Simulation summary

According to HSE06 hybrid DFT, HfCoGe2 in P4/nmm (remark: doubtful: it includes the strain energy of another functional's geometry) has a formation energy of -0.4 eV/atom.

At the PET-OMAD-S (machine-learned potential) level, Cd5HgS3Se3 in Cm shows a formation energy of -0.5 eV/atom.

According to vdW-DF3-opt2, V3Ru3Ga2 in R3m (remark: doubtful: it includes the strain energy of another functional's geometry) has a formation energy of -0.3 eV/atom.

At the r2SCAN meta-GGA level, ZnTe in Pmmn shows a formation energy of -0.5 eV/atom. Measurements on ZnTe (F-43m) find a formation enthalpy of -0.6182 eV/atom (298 K).

According to r2SCAN meta-GGA, Y2LuScS6 in C2/m has a formation energy of -2.3 eV/atom.

At the r²SCAN+D3(BJ) level, Hf2MoWS4Te4 in Cm (remark: doubtful: it includes the strain energy of another functional's geometry) shows a formation energy of -0.8 eV/atom.

According to PET-MAD-S 1.6 (machine-learned potential), PbHgSSe in P3m1 has a formation energy of -0.4 eV/atom.

At the RPA@PBEsol level, Ni5Ru3 in Amm2 (remark: doubtful: it includes the strain energy of another functional's geometry) shows a formation energy of 0.2 eV/atom.

At the SevenNet-l3i5 (machine-learned potential) level, FeAsSe in P21/c shows a formation energy of -0.4 eV/atom.

At the MACE-MPA-0 (machine-learned potential) level, Co2Al5 in P6_3/mmc shows a formation energy of -0.5 eV/atom. Measurements on it find a formation enthalpy of -70 kcal/mol (hexagonal).

According to PET-OMat-S (machine-learned potential), CuTi2Si2 in C2/m has a formation energy of -0.6 eV/atom.

At the PET-OMat-S (machine-learned potential) level, Mg3RhPt2In3 in P-62m shows a formation energy of -0.5 eV/atom.

According to HSE06 hybrid DFT, Mn3SnN in Cmcm (remark: doubtful: it relaxed to a cell whose proportions differ from the given one's by over 8%) has a formation energy of -0.1 eV/atom.

According to OFR2, ZrTi2Pt9 in P-3m1 (remark: doubtful: it includes the strain energy of another functional's geometry) has a formation energy of -0.9 eV/atom.

At the DFT (PBEsol) level, MgGa2HfO6 in R3 shows a formation energy of -2.6 eV/atom.

According to DFT (PBEsol), Cu2ZnGa2Se4S in Cm has a formation energy of -0.5 eV/atom.

According to WC, TiNiZnIn in F-43m has a formation energy of -0.2 eV/atom.

At the HSE06 hybrid DFT level, Rh3Pt7 in C2/m (remark: doubtful: it includes the strain energy of another functional's geometry) shows a formation energy of 0.0 eV/atom.

At the PET-OMat-S (machine-learned potential) level, Ti3Sb in Pm-3m shows a formation energy of -0.3 eV/atom.

According to r²SCAN+SOC, CaV2Ga4 in I4/mmm (remark: doubtful: it includes the strain energy of another functional's geometry) has a formation energy of -0.4 eV/atom.

According to DFT (PBEsol), K2NiF4-type Ca2SiO4 has a formation energy of -3.0 eV/atom. When Ca2SiO4 (phase not stated) is measured, the formation enthalpy is -538 kcal/mol (298 K).

At the DFT (PBEsol) level, Ge7Si6C3 in R3m shows a formation energy of 0.4 eV/atom.

According to PET-OMat-S (machine-learned potential), Nb4Pd4SiGe3 in Pm has a formation energy of -0.6 eV/atom.

At the r2SCAN meta-GGA level, NiTeS2 in R-3m shows a formation energy of -0.2 eV/atom.

According to SG4, Bi3As5Te6 in Pm has a formation energy of 0.0 eV/atom.

According to r²SCAN+SOC, U2Ru2Sn in P4/mbm (remark: doubtful: it includes the strain energy of another functional's geometry) has a formation energy of -0.4 eV/atom.

At the SCAN+rVV10 level, HfZrSeTe3 in Cm (remark: doubtful: it includes the strain energy of another functional's geometry) shows a formation energy of -1.1 eV/atom.

According to r2SCAN meta-GGA, MoGeO4 in I4_1md has a formation energy of -1.9 eV/atom.

At the MS-B86bl level, Ru3Ga in P6_3/mmc shows a formation energy of 0.1 eV/atom.

At the DFT (PBEsol) level, MoFe4 in I4/mmm shows a formation energy of 0.0 eV/atom.

According to vdW-DF-C09, Cr2PdTe6 in P-31m (remark: doubtful: it includes the strain energy of another functional's geometry) has a formation energy of -0.1 eV/atom.

At the SCAN+rVV10 level, Bi2Se3O10 in C2/c (remark: doubtful: it includes the strain energy of another functional's geometry) shows a formation energy of -1.0 eV/atom.